DFT-PBEsol predicts that Sb substituting for Si (site 4 of 4) in ZrTiSi4 (Amm2) (1 in 20) has an average DOS within approximately ±0.4 eV of the Fermi level of 0.321 states/eV per atom.
DFT-PBE gives germanium incorporated on the nickel sublattice in 3R-AgNiO2 (doped with 14.3% germanium) an average DOS within approximately ±0.4 eV of the Fermi level of 0.407 states/eV per atom, a spin polarization near the Fermi level of 83.91 %, a total spin magnetic moment of the cell of 6.999 Bohr magnetons and a maximum atom-resolved spin moment of 0.898 Bohr magnetons.